1. Si(100)-(2×1), with one Cl on each dimer atom versus amorphous HfO2 with 6.7 OH per nm², initial uptake of MoO2Cl2 after the inhibitor (dimethylamino)trimethylsilane (100 Pa; a full layer wherever it stays), precursor at 10 Pa: transition-state theory on optB88-vdW//r²SCAN+rVV10 (no better than guessing on published processes) (remark: r2SCAN+rVV10 missed its lab check on sticking probabilities; first steps on ideal surfaces, not a film's selectivity; one patch of a glass that a learned potential made; the limits are for a further step that takes 1 s or no time; this approach missed its lab check on selectivity) lower bound on log10 of the ratio of the uptake rate on Cl-terminated Si to that on HfO2 at 250 °C -11.5, upper limit on the base-10 logarithm of the ratio of precursor uptake rates on chlorine-passivated silicon versus HfO2 at 250 °C -4.7